Computed values

[Boltzmann equation in r²SCAN, with Te's mass set to 32.1] Cu2Al2Te3S [C2, No. 5], temperature: 300, mass of: Te, mass: 32.1: directionally averaged κL at room temperature from the r2SCAN phonon BTE with one element's mass altered = 5.92 W/mK, largest principal value of the r2SCAN BTE lattice thermal conductivity tensor at room temperature with the mass of one element artificially altered = 6.50 W/mK, minimum over directions of the lattice thermal conductivity κl at room temperature from r2SCAN Boltzmann transport with mass substitution on one element = 5.30 W/mK, κL,max/κL,min at room temperature (r²SCAN, BTE, mass of one element modified) = 1.23, r2SCAN BTE isotope-pure κph at room temperature, averaged over directions, with one element assigned a different mass = 5.95 W/mK, average phonon linewidth-to-frequency ratio at room temperature from the r2SCAN Boltzmann transport equation with the mass of one element modified = 2.69 %
[Boltzmann equation in r²SCAN, with Cd's mass set to 65.4] chalcopyrite CdGeP2 [I-42d], temperature: 300, mass of: Cd, mass: 65.4: directionally averaged κL at room temperature from the r2SCAN phonon BTE with one element's mass altered = 20.82 W/mK, largest principal value of the r2SCAN BTE lattice thermal conductivity tensor at room temperature with the mass of one element artificially altered = 21.33 W/mK, minimum over directions of the lattice thermal conductivity κl at room temperature from r2SCAN Boltzmann transport with mass substitution on one element = 20.57 W/mK, κL,max/κL,min at room temperature (r²SCAN, BTE, mass of one element modified) = 1.04, r2SCAN BTE isotope-pure κph at room temperature, averaged over directions, with one element assigned a different mass = 21.54 W/mK, average phonon linewidth-to-frequency ratio at room temperature from the r2SCAN Boltzmann transport equation with the mass of one element modified = 1.00 %
[Boltzmann equation in r²SCAN, with Al's mass set to 69.7] ZnAl2Te4 [I-4], temperature: 300, grain: 20, mass of: Al, mass: 69.7: directionally averaged κL at room temperature from the r2SCAN phonon BTE with one element's mass altered = 6.05 W/mK, largest principal value of the r2SCAN BTE lattice thermal conductivity tensor at room temperature with the mass of one element artificially altered = 6.72 W/mK, minimum over directions of the lattice thermal conductivity κl at room temperature from r2SCAN Boltzmann transport with mass substitution on one element = 5.72 W/mK, κL,max/κL,min at room temperature (r²SCAN, BTE, mass of one element modified) = 1.18, r2SCAN BTE isotope-pure κph at room temperature, averaged over directions, with one element assigned a different mass = 6.18 W/mK, average phonon linewidth-to-frequency ratio at room temperature from the r2SCAN Boltzmann transport equation with the mass of one element modified = 0.80 %
[Boltzmann equation in r²SCAN+rVV10, with Na's mass set to 6.9] K2NaAlAs2 [Ibam, No. 72], temperature: 300, mass of: Na, mass: 6.9: directionally averaged κL at room temperature from the r2SCAN phonon BTE with one element's mass altered = 2.65 W/mK, largest principal value of the r2SCAN BTE lattice thermal conductivity tensor at room temperature with the mass of one element artificially altered = 3.99 W/mK, minimum over directions of the lattice thermal conductivity κl at room temperature from r2SCAN Boltzmann transport with mass substitution on one element = 1.48 W/mK, κL,max/κL,min at room temperature (r²SCAN, BTE, mass of one element modified) = 2.69, r2SCAN BTE isotope-pure κph at room temperature, averaged over directions, with one element assigned a different mass = 2.66 W/mK, average phonon linewidth-to-frequency ratio at room temperature from the r2SCAN Boltzmann transport equation with the mass of one element modified = 1.70 %
[Boltzmann equation in r²SCAN, with Zn's mass set to 112.4] Mg2ZnO3 [P-3m1, No. 164], temperature: 300, grain: 20, mass of: Zn, mass: 112.4: directionally averaged κL at room temperature from the r2SCAN phonon BTE with one element's mass altered = 10.67 W/mK, largest principal value of the r2SCAN BTE lattice thermal conductivity tensor at room temperature with the mass of one element artificially altered = 12.36 W/mK, minimum over directions of the lattice thermal conductivity κl at room temperature from r2SCAN Boltzmann transport with mass substitution on one element = 7.27 W/mK, κL,max/κL,min at room temperature (r²SCAN, BTE, mass of one element modified) = 1.70, r2SCAN BTE isotope-pure κph at room temperature, averaged over directions, with one element assigned a different mass = 11.14 W/mK, average phonon linewidth-to-frequency ratio at room temperature from the r2SCAN Boltzmann transport equation with the mass of one element modified = 1.87 %
[Boltzmann equation in r²SCAN, with S's mass set to 19] ZnGaPS [R3m, No. 160], temperature: 300, mass of: S, mass: 19.0: directionally averaged κL at room temperature from the r2SCAN phonon BTE with one element's mass altered = 33.54 W/mK, largest principal value of the r2SCAN BTE lattice thermal conductivity tensor at room temperature with the mass of one element artificially altered = 34.10 W/mK, minimum over directions of the lattice thermal conductivity κl at room temperature from r2SCAN Boltzmann transport with mass substitution on one element = 32.41 W/mK, κL,max/κL,min at room temperature (r²SCAN, BTE, mass of one element modified) = 1.05, r2SCAN BTE isotope-pure κph at room temperature, averaged over directions, with one element assigned a different mass = 36.32 W/mK, average phonon linewidth-to-frequency ratio at room temperature from the r2SCAN Boltzmann transport equation with the mass of one element modified = 0.60 %
[Boltzmann equation in r²SCAN+rVV10, with Be's mass set to 300] BeCdSn2P4 [I-4, No. 82], temperature: 300, mass of: Be, mass: 300.0: directionally averaged κL at room temperature from the r2SCAN phonon BTE with one element's mass altered = 14.18 W/mK, largest principal value of the r2SCAN BTE lattice thermal conductivity tensor at room temperature with the mass of one element artificially altered = 14.43 W/mK, minimum over directions of the lattice thermal conductivity κl at room temperature from r2SCAN Boltzmann transport with mass substitution on one element = 13.69 W/mK, κL,max/κL,min at room temperature (r²SCAN, BTE, mass of one element modified) = 1.05, r2SCAN BTE isotope-pure κph at room temperature, averaged over directions, with one element assigned a different mass = 14.70 W/mK, average phonon linewidth-to-frequency ratio at room temperature from the r2SCAN Boltzmann transport equation with the mass of one element modified = 0.31 %
[Boltzmann equation in r²SCAN+rVV10, with I's mass set to 79.9] LaOI [P4/nmm], temperature: 300, mass of: I, mass: 79.9: directionally averaged κL at room temperature from the r2SCAN phonon BTE with one element's mass altered = 7.30 W/mK, largest principal value of the r2SCAN BTE lattice thermal conductivity tensor at room temperature with the mass of one element artificially altered = 10.38 W/mK, minimum over directions of the lattice thermal conductivity κl at room temperature from r2SCAN Boltzmann transport with mass substitution on one element = 1.13 W/mK, κL,max/κL,min at room temperature (r²SCAN, BTE, mass of one element modified) = 9.22, r2SCAN BTE isotope-pure κph at room temperature, averaged over directions, with one element assigned a different mass = 7.30 W/mK, average phonon linewidth-to-frequency ratio at room temperature from the r2SCAN Boltzmann transport equation with the mass of one element modified = 1.54 %
[Boltzmann equation in r²SCAN+rVV10, with Hg's mass set to 112.4] Hg2Zn2Te3Se [C2, No. 5], temperature: 300, mass of: Hg, mass: 112.4: directionally averaged κL at room temperature from the r2SCAN phonon BTE with one element's mass altered = 1.29 W/mK, largest principal value of the r2SCAN BTE lattice thermal conductivity tensor at room temperature with the mass of one element artificially altered = 1.42 W/mK, minimum over directions of the lattice thermal conductivity κl at room temperature from r2SCAN Boltzmann transport with mass substitution on one element = 1.23 W/mK, κL,max/κL,min at room temperature (r²SCAN, BTE, mass of one element modified) = 1.15, r2SCAN BTE isotope-pure κph at room temperature, averaged over directions, with one element assigned a different mass = 1.30 W/mK, average phonon linewidth-to-frequency ratio at room temperature from the r2SCAN Boltzmann transport equation with the mass of one element modified = 4.52 %
[Boltzmann equation in r²SCAN, with In's mass set to 31] InVO4 [Cmcm], temperature: 300, mass of: In, mass: 31.0: directionally averaged κL at room temperature from the r2SCAN phonon BTE with one element's mass altered = 14.69 W/mK, largest principal value of the r2SCAN BTE lattice thermal conductivity tensor at room temperature with the mass of one element artificially altered = 17.91 W/mK, minimum over directions of the lattice thermal conductivity κl at room temperature from r2SCAN Boltzmann transport with mass substitution on one element = 12.21 W/mK, κL,max/κL,min at room temperature (r²SCAN, BTE, mass of one element modified) = 1.47, r2SCAN BTE isotope-pure κph at room temperature, averaged over directions, with one element assigned a different mass = 14.71 W/mK, average phonon linewidth-to-frequency ratio at room temperature from the r2SCAN Boltzmann transport equation with the mass of one element modified = 1.31 %
[Boltzmann equation in r²SCAN+rVV10, with C's mass set to 36] Er2CTe [P63/mmc, No. 194], temperature: 300, mass of: C, mass: 36.0 (remark: without scattering by electrons; metallic, and in good metals electrons carry most of the heat; the lattice part leaves out scattering by electrons, so may be too high): directionally averaged κL at room temperature from the r2SCAN phonon BTE with one element's mass altered = 4.82 W/mK, largest principal value of the r2SCAN BTE lattice thermal conductivity tensor at room temperature with the mass of one element artificially altered = 4.82 W/mK, minimum over directions of the lattice thermal conductivity κl at room temperature from r2SCAN Boltzmann transport with mass substitution on one element = 4.80 W/mK, κL,max/κL,min at room temperature (r²SCAN, BTE, mass of one element modified) = 1.00, r2SCAN BTE isotope-pure κph at room temperature, averaged over directions, with one element assigned a different mass = 4.90 W/mK, κL along a at room temperature (BTE, r2SCAN, one element's mass modified) = 4.82 W/mK
[Boltzmann equation in r²SCAN, with Zn's mass set to 24.3] wurtzite-derived Zn2PN3, temperature: 300, grain: 20, mass of: Zn, mass: 24.3: directionally averaged κL at room temperature from the r2SCAN phonon BTE with one element's mass altered = 42.27 W/mK, largest principal value of the r2SCAN BTE lattice thermal conductivity tensor at room temperature with the mass of one element artificially altered = 48.17 W/mK, minimum over directions of the lattice thermal conductivity κl at room temperature from r2SCAN Boltzmann transport with mass substitution on one element = 39.30 W/mK, κL,max/κL,min at room temperature (r²SCAN, BTE, mass of one element modified) = 1.23, r2SCAN BTE isotope-pure κph at room temperature, averaged over directions, with one element assigned a different mass = 43.06 W/mK, average phonon linewidth-to-frequency ratio at room temperature from the r2SCAN Boltzmann transport equation with the mass of one element modified = 0.85 %
[Boltzmann equation in r²SCAN+rVV10, with Sn's mass set to 207.2] CdZnSn2As4 [I-4, No. 82], temperature: 300, mass of: Sn, mass: 207.2: directionally averaged κL at room temperature from the r2SCAN phonon BTE with one element's mass altered = 12.34 W/mK, largest principal value of the r2SCAN BTE lattice thermal conductivity tensor at room temperature with the mass of one element artificially altered = 12.39 W/mK, minimum over directions of the lattice thermal conductivity κl at room temperature from r2SCAN Boltzmann transport with mass substitution on one element = 12.23 W/mK, κL,max/κL,min at room temperature (r²SCAN, BTE, mass of one element modified) = 1.01, r2SCAN BTE isotope-pure κph at room temperature, averaged over directions, with one element assigned a different mass = 12.85 W/mK, average phonon linewidth-to-frequency ratio at room temperature from the r2SCAN Boltzmann transport equation with the mass of one element modified = 0.90 %
[Boltzmann equation in r²SCAN, with Sb's mass set to 31] MgZnSi2Sb4 [I-4, No. 82], temperature: 300, mass of: Sb, mass: 31.0: directionally averaged κL at room temperature from the r2SCAN phonon BTE with one element's mass altered = 10.50 W/mK, largest principal value of the r2SCAN BTE lattice thermal conductivity tensor at room temperature with the mass of one element artificially altered = 10.70 W/mK, minimum over directions of the lattice thermal conductivity κl at room temperature from r2SCAN Boltzmann transport with mass substitution on one element = 10.10 W/mK, κL,max/κL,min at room temperature (r²SCAN, BTE, mass of one element modified) = 1.06, r2SCAN BTE isotope-pure κph at room temperature, averaged over directions, with one element assigned a different mass = 10.77 W/mK, average phonon linewidth-to-frequency ratio at room temperature from the r2SCAN Boltzmann transport equation with the mass of one element modified = 1.03 %
[Boltzmann equation in r²SCAN, with Pt's mass set to 106.4] SrPt3O6 [Cmmm, No. 65], temperature: 300, mass of: Pt, mass: 106.4: directionally averaged κL at room temperature from the r2SCAN phonon BTE with one element's mass altered = 36.65 W/mK, largest principal value of the r2SCAN BTE lattice thermal conductivity tensor at room temperature with the mass of one element artificially altered = 42.76 W/mK, minimum over directions of the lattice thermal conductivity κl at room temperature from r2SCAN Boltzmann transport with mass substitution on one element = 32.96 W/mK, κL,max/κL,min at room temperature (r²SCAN, BTE, mass of one element modified) = 1.30, r2SCAN BTE isotope-pure κph at room temperature, averaged over directions, with one element assigned a different mass = 37.00 W/mK, average phonon linewidth-to-frequency ratio at room temperature from the r2SCAN Boltzmann transport equation with the mass of one element modified = 0.55 %
[Boltzmann equation in r²SCAN, with Ba's mass set to 87.6] BaCaCoN2 [C2/m, No. 12], temperature: 300, mass of: Ba, mass: 87.6 (remark: without scattering by spins): directionally averaged κL at room temperature from the r2SCAN phonon BTE with one element's mass altered = 5.53 W/mK, largest principal value of the r2SCAN BTE lattice thermal conductivity tensor at room temperature with the mass of one element artificially altered = 7.34 W/mK, minimum over directions of the lattice thermal conductivity κl at room temperature from r2SCAN Boltzmann transport with mass substitution on one element = 3.75 W/mK, κL,max/κL,min at room temperature (r²SCAN, BTE, mass of one element modified) = 1.96, r2SCAN BTE isotope-pure κph at room temperature, averaged over directions, with one element assigned a different mass = 5.55 W/mK, κL along a at room temperature (BTE, r2SCAN, one element's mass modified) = 7.32 W/mK
[Boltzmann equation in r²SCAN, with Ca's mass set to 87.6] Ca6N3I2Br [P-3m1, No. 164], temperature: 300, grain: 20, mass of: Ca, mass: 87.6: directionally averaged κL at room temperature from the r2SCAN phonon BTE with one element's mass altered = 3.61 W/mK, largest principal value of the r2SCAN BTE lattice thermal conductivity tensor at room temperature with the mass of one element artificially altered = 4.46 W/mK, minimum over directions of the lattice thermal conductivity κl at room temperature from r2SCAN Boltzmann transport with mass substitution on one element = 1.92 W/mK, κL,max/κL,min at room temperature (r²SCAN, BTE, mass of one element modified) = 2.32, r2SCAN BTE isotope-pure κph at room temperature, averaged over directions, with one element assigned a different mass = 3.65 W/mK, average phonon linewidth-to-frequency ratio at room temperature from the r2SCAN Boltzmann transport equation with the mass of one element modified = 2.90 %
[Boltzmann equation in r²SCAN, with Hg's mass set to 24.3] HgBeTe2 [I-42d, No. 122], temperature: 300, grain: 20, mass of: Hg, mass: 24.3: directionally averaged κL at room temperature from the r2SCAN phonon BTE with one element's mass altered = 5.33 W/mK, largest principal value of the r2SCAN BTE lattice thermal conductivity tensor at room temperature with the mass of one element artificially altered = 5.55 W/mK, minimum over directions of the lattice thermal conductivity κl at room temperature from r2SCAN Boltzmann transport with mass substitution on one element = 4.88 W/mK, κL,max/κL,min at room temperature (r²SCAN, BTE, mass of one element modified) = 1.14, r2SCAN BTE isotope-pure κph at room temperature, averaged over directions, with one element assigned a different mass = 5.50 W/mK, average phonon linewidth-to-frequency ratio at room temperature from the r2SCAN Boltzmann transport equation with the mass of one element modified = 2.70 %
[Boltzmann equation in r²SCAN, with O's mass set to 1] Y4Al2O [I4/mmm, No. 139], temperature: 300, grain: 20, mass of: O, mass: 1.0 (remark: without scattering by electrons; metallic, and in good metals electrons carry most of the heat; the lattice part leaves out scattering by electrons, so may be too high): directionally averaged κL at room temperature from the r2SCAN phonon BTE with one element's mass altered = 3.55 W/mK, largest principal value of the r2SCAN BTE lattice thermal conductivity tensor at room temperature with the mass of one element artificially altered = 4.49 W/mK, minimum over directions of the lattice thermal conductivity κl at room temperature from r2SCAN Boltzmann transport with mass substitution on one element = 1.67 W/mK, κL,max/κL,min at room temperature (r²SCAN, BTE, mass of one element modified) = 2.68, r2SCAN BTE isotope-pure κph at room temperature, averaged over directions, with one element assigned a different mass = 3.55 W/mK, κL along a at room temperature (BTE, r2SCAN, one element's mass modified) = 4.49 W/mK
[Boltzmann equation in r²SCAN, with Ca's mass set to 137.3] CaSiTeO6 [P312, No. 149], temperature: 300, grain: 20, mass of: Ca, mass: 137.3: directionally averaged κL at room temperature from the r2SCAN phonon BTE with one element's mass altered = 10.37 W/mK, largest principal value of the r2SCAN BTE lattice thermal conductivity tensor at room temperature with the mass of one element artificially altered = 12.45 W/mK, minimum over directions of the lattice thermal conductivity κl at room temperature from r2SCAN Boltzmann transport with mass substitution on one element = 6.21 W/mK, κL,max/κL,min at room temperature (r²SCAN, BTE, mass of one element modified) = 2.01, r2SCAN BTE isotope-pure κph at room temperature, averaged over directions, with one element assigned a different mass = 10.73 W/mK, average phonon linewidth-to-frequency ratio at room temperature from the r2SCAN Boltzmann transport equation with the mass of one element modified = 0.81 %
[Boltzmann equation in r²SCAN, with Te's mass set to 32.1] Ag2CdGeTe4 [Pc, No. 7], temperature: 300, mass of: Te, mass: 32.1: directionally averaged κL at room temperature from the r2SCAN phonon BTE with one element's mass altered = 0.93 W/mK, largest principal value of the r2SCAN BTE lattice thermal conductivity tensor at room temperature with the mass of one element artificially altered = 0.98 W/mK, minimum over directions of the lattice thermal conductivity κl at room temperature from r2SCAN Boltzmann transport with mass substitution on one element = 0.86 W/mK, κL,max/κL,min at room temperature (r²SCAN, BTE, mass of one element modified) = 1.14, r2SCAN BTE isotope-pure κph at room temperature, averaged over directions, with one element assigned a different mass = 0.93 W/mK, average phonon linewidth-to-frequency ratio at room temperature from the r2SCAN Boltzmann transport equation with the mass of one element modified = 2.98 %
[Boltzmann equation in r²SCAN, with Se's mass set to 32.1] ordered MgSe0.8S0.2 [Immm, No. 71], temperature: 300, mass of: Se, mass: 32.1: directionally averaged κL at room temperature from the r2SCAN phonon BTE with one element's mass altered = 7.33 W/mK, largest principal value of the r2SCAN BTE lattice thermal conductivity tensor at room temperature with the mass of one element artificially altered = 7.45 W/mK, minimum over directions of the lattice thermal conductivity κl at room temperature from r2SCAN Boltzmann transport with mass substitution on one element = 7.09 W/mK, κL,max/κL,min at room temperature (r²SCAN, BTE, mass of one element modified) = 1.05, r2SCAN BTE isotope-pure κph at room temperature, averaged over directions, with one element assigned a different mass = 7.46 W/mK, average phonon linewidth-to-frequency ratio at room temperature from the r2SCAN Boltzmann transport equation with the mass of one element modified = 2.42 %
[Boltzmann equation in r²SCAN+rVV10, with Hf's mass set to 91.2] HfSnO3 [R-3, No. 148], temperature: 300, mass of: Hf, mass: 91.2: directionally averaged κL at room temperature from the r2SCAN phonon BTE with one element's mass altered = 14.20 W/mK, r2SCAN BTE isotope-pure κph at room temperature, averaged over directions, with one element assigned a different mass = 14.42 W/mK, average phonon linewidth-to-frequency ratio at room temperature from the r2SCAN Boltzmann transport equation with the mass of one element modified = 1.79 %, coherence fraction κC/(κP + κC) at room temperature from r2SCAN BTE calculations with one element's mass modified = 1.30 %, r2SCAN BTE 4ph share of heat-carrying phonon scattering at room temperature with mass substitution on one element = 4.5 %, κ-weighted median phonon MFP at room temperature with mass substitution on one element (Boltzmann transport, r2SCAN meta-GGA) = 142.6 nm
[Boltzmann equation in r²SCAN, with Th's mass set to 91] Th3PN3 [R3m, No. 160], temperature: 300, mass of: Th, mass: 91.0: directionally averaged κL at room temperature from the r2SCAN phonon BTE with one element's mass altered = 9.33 W/mK, largest principal value of the r2SCAN BTE lattice thermal conductivity tensor at room temperature with the mass of one element artificially altered = 10.69 W/mK, minimum over directions of the lattice thermal conductivity κl at room temperature from r2SCAN Boltzmann transport with mass substitution on one element = 6.61 W/mK, κL,max/κL,min at room temperature (r²SCAN, BTE, mass of one element modified) = 1.62, r2SCAN BTE isotope-pure κph at room temperature, averaged over directions, with one element assigned a different mass = 9.33 W/mK, average phonon linewidth-to-frequency ratio at room temperature from the r2SCAN Boltzmann transport equation with the mass of one element modified = 1.82 %
[Boltzmann equation in r²SCAN, with Na's mass set to 6.9] NaYSe2 [R-3m], temperature: 300, mass of: Na, mass: 6.9: directionally averaged κL at room temperature from the r2SCAN phonon BTE with one element's mass altered = 4.47 W/mK, largest principal value of the r2SCAN BTE lattice thermal conductivity tensor at room temperature with the mass of one element artificially altered = 5.70 W/mK, minimum over directions of the lattice thermal conductivity κl at room temperature from r2SCAN Boltzmann transport with mass substitution on one element = 1.99 W/mK, κL,max/κL,min at room temperature (r²SCAN, BTE, mass of one element modified) = 2.86, r2SCAN BTE isotope-pure κph at room temperature, averaged over directions, with one element assigned a different mass = 4.59 W/mK, average phonon linewidth-to-frequency ratio at room temperature from the r2SCAN Boltzmann transport equation with the mass of one element modified = 2.56 %
[Boltzmann equation in r²SCAN, with Ge's mass set to 28.1] 9R-BaGeO3 [R-3m], temperature: 300, mass of: Ge, mass: 28.1: directionally averaged κL at room temperature from the r2SCAN phonon BTE with one element's mass altered = 5.70 W/mK, largest principal value of the r2SCAN BTE lattice thermal conductivity tensor at room temperature with the mass of one element artificially altered = 7.14 W/mK, minimum over directions of the lattice thermal conductivity κl at room temperature from r2SCAN Boltzmann transport with mass substitution on one element = 4.99 W/mK, κL,max/κL,min at room temperature (r²SCAN, BTE, mass of one element modified) = 1.43, r2SCAN BTE isotope-pure κph at room temperature, averaged over directions, with one element assigned a different mass = 5.74 W/mK, average phonon linewidth-to-frequency ratio at room temperature from the r2SCAN Boltzmann transport equation with the mass of one element modified = 2.35 %
[Boltzmann equation in r²SCAN, with Zn's mass set to 28] wurtsalt ZnZrN2, temperature: 300, grain: 2, mass of: Zn, mass: 28.0: directionally averaged κL at room temperature from the r2SCAN phonon BTE with one element's mass altered = 9.61 W/mK, largest principal value of the r2SCAN BTE lattice thermal conductivity tensor at room temperature with the mass of one element artificially altered = 9.89 W/mK, minimum over directions of the lattice thermal conductivity κl at room temperature from r2SCAN Boltzmann transport with mass substitution on one element = 9.05 W/mK, κL,max/κL,min at room temperature (r²SCAN, BTE, mass of one element modified) = 1.09, r2SCAN BTE isotope-pure κph at room temperature, averaged over directions, with one element assigned a different mass = 9.76 W/mK, average phonon linewidth-to-frequency ratio at room temperature from the r2SCAN Boltzmann transport equation with the mass of one element modified = 3.60 %
[Boltzmann equation in r²SCAN, with Mg's mass set to 65.4] MgZn3Se4 [P-43m], temperature: 300, mass of: Mg, mass: 65.4: directionally averaged κL at room temperature from the r2SCAN phonon BTE with one element's mass altered = 13.56 W/mK, largest principal value of the r2SCAN BTE lattice thermal conductivity tensor at room temperature with the mass of one element artificially altered = 13.56 W/mK, minimum over directions of the lattice thermal conductivity κl at room temperature from r2SCAN Boltzmann transport with mass substitution on one element = 13.56 W/mK, κL,max/κL,min at room temperature (r²SCAN, BTE, mass of one element modified) = 1.00, r2SCAN BTE isotope-pure κph at room temperature, averaged over directions, with one element assigned a different mass = 14.21 W/mK, average phonon linewidth-to-frequency ratio at room temperature from the r2SCAN Boltzmann transport equation with the mass of one element modified = 0.93 %
[Boltzmann equation in r²SCAN, with Mg's mass set to 112.4] Mg2Si2AsP3 [C2, No. 5], temperature: 300, mass of: Mg, mass: 112.4: directionally averaged κL at room temperature from the r2SCAN phonon BTE with one element's mass altered = 11.95 W/mK, largest principal value of the r2SCAN BTE lattice thermal conductivity tensor at room temperature with the mass of one element artificially altered = 12.45 W/mK, minimum over directions of the lattice thermal conductivity κl at room temperature from r2SCAN Boltzmann transport with mass substitution on one element = 11.54 W/mK, κL,max/κL,min at room temperature (r²SCAN, BTE, mass of one element modified) = 1.08, r2SCAN BTE isotope-pure κph at room temperature, averaged over directions, with one element assigned a different mass = 12.81 W/mK, average phonon linewidth-to-frequency ratio at room temperature from the r2SCAN Boltzmann transport equation with the mass of one element modified = 0.72 %
[Boltzmann equation in r²SCAN, with As's mass set to 31] wurtzite GaAs [P63mc, No. 186], temperature: 300, mass of: As, mass: 31.0: directionally averaged κL at room temperature from the r2SCAN phonon BTE with one element's mass altered = 80.74 W/mK, largest principal value of the r2SCAN BTE lattice thermal conductivity tensor at room temperature with the mass of one element artificially altered = 82.80 W/mK, minimum over directions of the lattice thermal conductivity κl at room temperature from r2SCAN Boltzmann transport with mass substitution on one element = 76.64 W/mK, κL,max/κL,min at room temperature (r²SCAN, BTE, mass of one element modified) = 1.08, r2SCAN BTE isotope-pure κph at room temperature, averaged over directions, with one element assigned a different mass = 88.58 W/mK, average phonon linewidth-to-frequency ratio at room temperature from the r2SCAN Boltzmann transport equation with the mass of one element modified = 0.40 %
[Boltzmann equation in r²SCAN, with Al's mass set to 69.7] ZnAl2SnP4 [I-42m, No. 121], temperature: 300, grain: 20, mass of: Al, mass: 69.7: directionally averaged κL at room temperature from the r2SCAN phonon BTE with one element's mass altered = 47.49 W/mK, largest principal value of the r2SCAN BTE lattice thermal conductivity tensor at room temperature with the mass of one element artificially altered = 48.79 W/mK, minimum over directions of the lattice thermal conductivity κl at room temperature from r2SCAN Boltzmann transport with mass substitution on one element = 44.87 W/mK, κL,max/κL,min at room temperature (r²SCAN, BTE, mass of one element modified) = 1.09, r2SCAN BTE isotope-pure κph at room temperature, averaged over directions, with one element assigned a different mass = 52.90 W/mK, average phonon linewidth-to-frequency ratio at room temperature from the r2SCAN Boltzmann transport equation with the mass of one element modified = 0.52 %
[Boltzmann equation in r²SCAN+rVV10, with Zn's mass set to 24.3] ZnBe2Te3 [Cc, No. 9], temperature: 300, mass of: Zn, mass: 24.3: directionally averaged κL at room temperature from the r2SCAN phonon BTE with one element's mass altered = 33.55 W/mK, largest principal value of the r2SCAN BTE lattice thermal conductivity tensor at room temperature with the mass of one element artificially altered = 35.98 W/mK, minimum over directions of the lattice thermal conductivity κl at room temperature from r2SCAN Boltzmann transport with mass substitution on one element = 30.75 W/mK, κL,max/κL,min at room temperature (r²SCAN, BTE, mass of one element modified) = 1.17, r2SCAN BTE isotope-pure κph at room temperature, averaged over directions, with one element assigned a different mass = 46.17 W/mK, average phonon linewidth-to-frequency ratio at room temperature from the r2SCAN Boltzmann transport equation with the mass of one element modified = 0.39 %